r2SCAN predicts that interstitial B in Al8SbAs7 (F-43m) (an ordered alloy) has a minimum B–Al interatomic distance in charge state +1 of 2.07 Å, a minimum B–Al interatomic distance in charge state 0 of 2.10 Å and a minimum B–Al interatomic distance in charge state -1 of 2.07 Å.